First-principles data

compound	space group	method	calculated band gap [eV]
SrCaTi2O6	Pmc21	r2SCAN+rVV10	2.7